Simulation summary

| Formula | Symmetry | Case | Method | Remark | Result |
|---|---|---|---|---|---|
| atomic H adsorbed on Si-terminated CoSi2(111) precovered with 2.7 (Cp) per nm² | - | simulation cell of 1.49 nm² in the surface plane | rev-vdW-DF2 | this method missed its lab check on clean surfaces; the search may have missed a lower arrangement of the layer | reaction energy of formation from gaseous H<sub>2</sub> -0.36 eV |
| sapphire (Al<sub>2</sub>O<sub>3</sub>) | - | Ge–vacancy defect pair (Ge<sub>Al</sub>–V<sub>O</sub>), total magnetic moment 0 μB for q = -1 and 1 μB for q = -2 | r2SCAN | a lower electronic state was found; one vibration describes it poorly; such values missed their lab check | Huang–Rhys factor in charge state -1, starting from the geometry of charge state -2 51; effective phonon energy ħΩ in charge state -1, along the -1/-2 configuration coordinate 25 meV; Huang–Rhys factor in charge state -2, starting from the geometry of charge state -1 70; effective phonon energy ħΩ in charge state -2, along the -1/-2 configuration coordinate 26 meV |
| CdMg<sub>3</sub>Te<sub>4</sub> | P-43m | Bi at the Te position (Bi<sub>Te</sub>), atomically ordered alloy, each species in equilibrium with its pure elemental phase | rev-vdW-DF2 with HSE06 band edges | not checked against measurements | formation energy with the Fermi level at midgap 2.30 eV; lowest-formation-energy charge state at midgap -1 e |
| a-InGaZnO<sub>4</sub> at a low density of 5.24 g/cm³ | - | O atom (neighbours Zn at 1.92 Å (which has 4 O), Zn at 2.00 Å (4 O), In at 2.21 Å (5 O), In at 2.23 Å (6 O)), pristine, quenched model 5, 1 eV broadening, energies calibrated against the measured ZnO peak | r2SCAN with a full core hole | not checked against measurements; a learned potential made the glass | O K-edge σ<sub>abs</sub> at peak 1 of 2 1.14 Mb; absolute height of the 2nd of 2 peaks in the oxygen K-edge absorption spectrum 0.75 Mb |
| a free-standing (10-10) film of 6 cation layers cut from wurtzite (P63mc) AlN | - | 3×2 cell, bare, doped with 1 Ga for Al per 92 Å² cell, dopants in the outermost cation layer | PBEsol on r2SCAN+rVV10 geometries | not checked against measurements | solution energy (taking up wurtzite GaN and giving off wurtzite AlN) -0.314 eV per Ga; doping-induced change in the vacuum level difference (dopant-side surface minus opposite surface) 0.04 eV |
| gaseous Ru(CO)(PH3) | - | name: carbonyl(phosphine)ruthenium | binary-encounter-Bethe (BEB) theory on G0W0 levels//ωB97X-D3(BJ) | not checked against measurements; a ground state's spin is unsure | total electron impact ionisation cross-section at 50 eV 16.0 Å²; total electron impact ionisation cross-section at 70 eV 16.5 Å²; total electron impact ionisation cross-section at 100 eV 15.9 Å²; total electron impact ionisation cross-section at 200 eV 12.5 Å²; total electron impact ionisation cross-section at 500 eV 7.35 Å²; total electron impact ionisation cross-section at 1000 eV 4.45 Å² |
| amorphous oxide of Ga and Zn in the atomic ratio 1:5 | - | O atom (bonded to 4 Zn at 1.94 to 2.10 Å), quenched, defect-free, sample ID 7 | r2SCAN with semicore states | such values missed their lab check; a learned potential made the glass | electric quadrupole coupling constant C_Q of the O-17 nucleus 1.74 MHz |
| C on O's site with added H near the interface of amorphous Al2O3 on β-Ga2O3(-201) | - | depth 3.4 Å in β-Ga<sub>2</sub>O<sub>3</sub> (from interface 1) | HISS | one site in one model; shallow levels aren't counted; the passivant doesn't stay bonded at the defect; includes a wider rearrangement of the stack; a more oxidized form may be more stable | equilibrium charge state for E<sub>F</sub> at E<sub>V</sub> of β-Ga<sub>2</sub>O<sub>3</sub> 5 e; equilibrium charge state for E<sub>F</sub> at E<sub>C</sub> of β-Ga<sub>2</sub>O<sub>3</sub> -1 e |
| clean (110) surface of molybdenum | - | band of the up-and-down vibration of H bonded to three Mo (mixed with the in-plane vibration of H bonded to three Mo; 2 modes per cell) at the reacting site after the step H2 → H* + H* (H2 dissociates at a bond to H), lateral cell size 1.1 nm² | rev-vdW-DF2 | not checked against measurements; the product may have lower forms | integrated IR absorption intensity per cell, polarised along the surface normal 0.8 km/mol |
| amorphous In-Ga-Zn oxide (In:Ga:Zn = 4:1:1) | - | O atom (bonded to 2 Ga and 1 Zn at 1.85 to 1.98 Å), defect-free, quenched sample 5 | r2SCAN with semicore states | such values missed their lab check; a learned potential made the glass | electric quadrupole coupling constant C_Q of the O-17 nucleus 5.78 MHz |
| tetragonal polymorph of ZrO<sub>2</sub> (P42/nmc) with 6.25% of its cation sites taken by Mg and 12.5% by Ta | - | cell and ions relaxed to zero stress, single Zr<sub>26</sub>Ta<sub>4</sub>Mg<sub>2</sub>O<sub>64</sub> SQS cell | LDA | not checked against measurements | shortest lattice parameter of the pseudocubic cell 5.009 angstrom; intermediate axis length of the pseudocubic unit cell 5.020 angstrom; longest cell edge in the pseudocubic setting 5.117 angstrom |
| monoclinic HfO<sub>2</sub> | P2<sub>1</sub>/c | Mg–Ta defect pair (Mg<sub>Hf</sub>–Ta<sub>Hf</sub>), charge -2, spin 1/2, about C1 symmetry, nucleus: O with 1 Hf at 1.97 Å, 1 Ta at 1.99 Å and 1 Mg at 2.15 Å, 1.99 Å from the atom with the most spin | DD-PBE0 on HSE06 geometries | - | a<sub>iso</sub>(¹⁷O) 4.99 MHz; ¹⁷O dipolar hyperfine coupling T (A∥ = a<sub>iso</sub> + 2T) -3.71 MHz; ¹⁷O NQCC -1.77 MHz; atomic spin population (Voronoi partitioning) 0.040 electrons |